Simulation summary

Within r2SCAN+U, a neutral Ni vacancy in La2NiTiO6 (P21/c) (Ni-rich) is found to have a change in net magnetic moment of 0.0 μB.

V(N) in ordered In₀.₅Al₀.₅N (I4̄2d) was studied in DD-RSH-CAM (remark: further charges may be stable), where its E(+3/+2) - E_VBM equals 0.74 eV, its E_CBM - E(+3/+2) equals 2.16 eV, its E(+2/+1) - E_VBM equals 0.87 eV, its E_CBM - E(+2/+1) equals 2.03 eV, its E(+1/0) - E_VBM equals 2.88 eV and its E_CBM - E(+1/0) equals 0.03 eV.

Within DFT-r2SCAN, the (101) surface of Pt5GaP (P4/mmm) (ending in half a plane of Pt over Pt and Pt) is found to have a Pt surface-atom displacement along the outward normal, referenced to the slab center of -0.20 angstrom.

Lu vacancy in M'-LuTaO4 (P2/c) was studied in r2SCAN with HSE06 band edges (remark: further charges may be stable), where its E(+3/+2) - E_VBM equals 0.82 eV, its E_CBM - E(+3/+2) equals 4.93 eV, its E(+2/0) - E_VBM equals 1.18 eV, its E_CBM - E(+2/0) equals 4.57 eV, its E(0/-2) - E_VBM equals 1.37 eV and its E_CBM - E(0/-2) equals 4.38 eV.